With DFT-r2SCAN, we obtain for tetragonal SrCuAuSn2 (I-4m2) a mean net atomic charge of Sr from Bader analysis of 1.42 e, a mean net atomic charge of Cu from Bader analysis of -0.20 e, a mean net atomic charge of Au from Bader analysis of -0.96 e and a mean net atomic charge of Sn from Bader analysis of -0.13 e. With r²SCAN+rVV10, we obtain for orthorhombic AgTe3I (Pmna) a mean net atomic charge of Ag from Bader analysis of 0.24 e, a mean net atomic charge of Te from Bader analysis of 0.07 e and a mean net atomic charge of I from Bader analysis of -0.45 e. Calculations on tetragonal WPd4Pt4 (I4/mmm) with DFT-r2SCAN yield a mean net atomic charge of W from Bader analysis of 1.46 e, a mean net atomic charge of Pd from Bader analysis of -0.02 e and a mean net atomic charge of Pt from Bader analysis of -0.35 e. Calculations on rhombohedral GaAlO3 (R32) with DFT-r2SCAN yield a mean net atomic charge of Ga from Bader analysis of 2.01 e, a mean net atomic charge of Al from Bader analysis of 2.59 e and a mean net atomic charge of O from Bader analysis of -1.53 e. Calculations on Li5SiP3 (Cc) with DFT-r2SCAN yield a mean net atomic charge of Li from Bader analysis of 0.87 e, a mean net atomic charge of Si from Bader analysis of 1.93 e and a mean net atomic charge of P from Bader analysis of -2.10 e. With r²SCAN+rVV10, we obtain for monoclinic Ba2AuZnN (P21/m) a mean net atomic charge of Ba from Bader analysis of 1.29 e, a mean net atomic charge of Au from Bader analysis of -1.19 e, a mean net atomic charge of Zn from Bader analysis of 0.29 e and a mean net atomic charge of N from Bader analysis of -1.67 e. With r²SCAN+rVV10, we obtain for monoclinic Ca2AgAuBi2 (Pm) a mean net atomic charge of Ca from Bader analysis of 1.41 e, a mean net atomic charge of Ag from Bader analysis of -0.60 e, a mean net atomic charge of Au from Bader analysis of -1.07 e and a mean net atomic charge of Bi from Bader analysis of -0.57 e. With DFT-r2SCAN, we obtain for La3CoIn3Sn2 (P-62m) a mean net atomic charge of La from Bader analysis of 1.34 e, a mean net atomic charge of Co from Bader analysis of -0.64 e, a mean net atomic charge of In from Bader analysis of -0.29 e and a mean net atomic charge of Sn from Bader analysis of -1.26 e. Calculations on L12 Pt3Ga (Pm-3m) with DFT-r2SCAN yield a mean net atomic charge of Pt from Bader analysis of -0.33 e and a mean net atomic charge of Ga from Bader analysis of 0.99 e. With r²SCAN+rVV10, we obtain for monoclinic Rb3PaGe2Te6 (C2/m) a mean net atomic charge of Rb from Bader analysis of 0.77 e, a mean net atomic charge of Pa from Bader analysis of 1.90 e, a mean net atomic charge of Ge from Bader analysis of 0.55 e and a mean net atomic charge of Te from Bader analysis of -0.88 e. Calculations on tetragonal PdAl5 (I4/mcm) with DFT-r2SCAN yield a mean net atomic charge of Pd from Bader analysis of -4.01 e and a mean net atomic charge of Al from Bader analysis of 0.80 e. With DFT-r2SCAN, we obtain for trigonal AgMnIrO6 (P-31c) a mean net atomic charge of Ag from Bader analysis of 1.10 e, a mean net atomic charge of Mn from Bader analysis of 1.98 e, a mean net atomic charge of Ir from Bader analysis of 2.27 e and a mean net atomic charge of O from Bader analysis of -0.89 e. Calculations on tetragonal NaAgCu2F8 (I-4) with r²SCAN+U yield a mean net atomic charge of Na from Bader analysis of 0.92 e, a mean net atomic charge of Ag from Bader analysis of 1.28 e, a mean net atomic charge of Cu from Bader analysis of 1.50 e and a mean net atomic charge of F from Bader analysis of -0.65 e. With r²SCAN+rVV10, we obtain for monoclinic C13H7Cl2FO2 (P21) a mean net atomic charge of C from Bader analysis of 0.22 e, a mean net atomic charge of H from Bader analysis of 0.10 e, a mean net atomic charge of O from Bader analysis of -1.20 e, a mean net atomic charge of Cl from Bader analysis of -0.24 e and a mean net atomic charge of F from Bader analysis of -0.68 e. Calculations on Y6P5S (C2/m) with DFT-r2SCAN yield a mean net atomic charge of Y from Bader analysis of 1.85 e, a mean net atomic charge of P from Bader analysis of -1.92 e and a mean net atomic charge of S from Bader analysis of -1.52 e. Calculations on BiFeTaO6 (P42nm) with r²SCAN+U yield a mean net atomic charge of Bi from Bader analysis of 2.27 e, a mean net atomic charge of Fe from Bader analysis of 1.99 e, a mean net atomic charge of Ta from Bader analysis of 3.01 e and a mean net atomic charge of O from Bader analysis of -1.21 e. With DFT-r2SCAN, we obtain for tetragonal YMn4Ge6 (I-42m) a mean net atomic charge of Y from Bader analysis of 1.71 e, a mean net atomic charge of Mn from Bader analysis of 0.20 e and a mean net atomic charge of Ge from Bader analysis of -0.42 e. With DFT-r2SCAN, we obtain for TaW (Imma) a mean net atomic charge of Ta from Bader analysis of 0.61 e and a mean net atomic charge of W from Bader analysis of -0.61 e. With DFT-r2SCAN, we obtain for KLi2TlF6 (R3) a mean net atomic charge of K from Bader analysis of 0.89 e, a mean net atomic charge of Li from Bader analysis of 0.92 e, a mean net atomic charge of Tl from Bader analysis of 1.91 e and a mean net atomic charge of F from Bader analysis of -0.77 e. With r²SCAN+rVV10, we obtain for monoclinic AgBiSn2Te4 (P2/m) a mean net atomic charge of Ag from Bader analysis of 0.24 e, a mean net atomic charge of Bi from Bader analysis of 0.70 e, a mean net atomic charge of Sn from Bader analysis of 0.69 e and a mean net atomic charge of Te from Bader analysis of -0.58 e. With DFT-r2SCAN, we obtain for orthorhombic Hf3As2 (Pnma) a mean net atomic charge of Hf from Bader analysis of 1.21 e and a mean net atomic charge of As from Bader analysis of -1.81 e. With r²SCAN+rVV10, we obtain for triclinic C22H30O6S2 (P-1) a mean net atomic charge of C from Bader analysis of 0.07 e, a mean net atomic charge of H from Bader analysis of 0.03 e, a mean net atomic charge of O from Bader analysis of -1.29 e and a mean net atomic charge of S from Bader analysis of 2.66 e. With DFT-r2SCAN, we obtain for orthorhombic LaNi2In (Pmma) a mean net atomic charge of La from Bader analysis of 1.32 e, a mean net atomic charge of Ni from Bader analysis of -0.47 e and a mean net atomic charge of In from Bader analysis of -0.38 e. Calculations on rhombohedral Sn3Se4 (R-3m) with r²SCAN+rVV10 yield a mean net atomic charge of Sn from Bader analysis of 1.01 e and a mean net atomic charge of Se from Bader analysis of -0.75 e.